First-principles data

crystal; space group; system; theory; remark; result
zincblende AsGa; -; Ga antisite on the As site, M_tot = 1 μ_B at q = -1, M_tot = 0 μ_B at q = -2; HSE06; -; "(-/2-) double acceptor level above the valence band 0.75 eV; (-/2-) double acceptor level below the conduction band 0.60 eV"
Ta on Hf's site beside a vacancy of S in free-standing monolayer 1T-HfS2; -; -; HSE06; such values missed their lab check; "(2+/+) double donor level above the valence band 1.24 eV; (2+/+) double donor level below the conduction band 0.94 eV; (+2/+1) charge transition level relative to the vacuum level -5.82 eV; (+/0) donor level above the valence band 1.73 eV; (+/0) donor level below the conduction band 0.46 eV; (+1/0) charge transition level relative to the vacuum level -5.33 eV"
B-Nb2O5; -; Se at the O position, Wyckoff position 8f, coordinated by 2 Nb at 1.94 Å on average; DD-RSH-CAM; -; "(4+/0) transition level above the valence band 3.42 eV; (4+/0) transition level below the conduction band 1.39 eV"
rutile GeO2; P42/mnm; Ta on Ge's site, in its lowest form at each charge; DD-r2SCAN; not checked against measurements; "(+/0) donor level above the valence band 4.25 eV; pressure dependence of the (+1/0) level above E_V, d(E_T − E_V)/dP 5 meV/GPa; shift per unit pressure of the (+1/0) trap depth measured from the conduction band edge, E_C − E_T 47 meV/GPa"
wurtzite BeO; -; Ta interstitial; r2SCAN with HSE06 band edges; "a lower state may be missing; not converged with the cell's size; spin-orbit coupling matters here, and is left out; less sure for a partly filled d or f shell; an unsure finite-size correction; the host's gap may be too narrow"; "(2-/3-) triple acceptor level above the valence band 8.75 eV; (2-/3-) triple acceptor level below the conduction band 0.82 eV"
ordered Hf0.5Zr0.5O2; Pc, no. 7; Ta at the Hf position, M_tot = 1 μ_B at q = -2, M_tot = 0 μ_B at q = -3; DD-r2SCAN; one charge is never the lowest (negative U); "(2-/3-) triple acceptor level above the valence band 5.54 eV; (2-/3-) triple acceptor level below the conduction band 0.79 eV"
InAl3As4; P-43m; interstitial Ti, an ordered alloy; HSE06; "a lower state may be missing; less sure for a partly filled d or f shell; this method missed its lab check"; "(2+/+) double donor level above the valence band 0.78 eV; (2+/+) double donor level below the conduction band 1.37 eV"
orthorhombic Sb2Se3; Pnma, no. 62; Ta interstitial; r2SCAN+rVV10 with HSE06 band edges; "a lower state may be missing; the guest may have taken a host atom's site; spin-orbit coupling matters here, and is left out; less sure for a partly filled d or f shell; an unsure finite-size correction"; "(5+/2+) transition level above the valence band 0.74 eV; (5+/2+) transition level below the conduction band 0.67 eV"
ordered In0.5Al0.5P; P-4m2, no. 115; W at the In position; r2SCAN with HSE06 band edges; "spin-orbit coupling matters here, and is left out; less sure for a partly filled d or f shell"; "(+/0) donor level above the valence band 1.41 eV; (+/0) donor level below the conduction band 0.86 eV; (0/-) acceptor level above the valence band 1.88 eV; (0/-) acceptor level below the conduction band 0.39 eV"
ordered AlSb0.5As0.5; P-4m2, no. 115; Si at the Al position, alloy with ordered site occupancies; HSE06 + a hydrogenic model with r2SCAN's band mass; "spin-orbit coupling matters here, and is left out; this method missed its lab check"; "(+/0) donor level above the valence band 1.32 eV; (+/0) donor level below the conduction band 0.02 eV"
rhombohedral BaO3Ti; -; Ru interstitial; r2SCAN with HSE06 band edges; "a lower state may be missing; less sure for a partly filled d or f shell; an unsure finite-size correction; the carriers may be the host's own; a charge may not be stable; the host's gap is unsure"; "(5+/4+) transition level above the valence band 0.33 eV; (5+/4+) transition level below the conduction band 3.63 eV"
c-In2O3; -; complex of Ga at the In position and C at the O position, most stable geometry for each charge state; HSE06; not checked against measurements; (4+/3+) transition level above the valence band 2.13 eV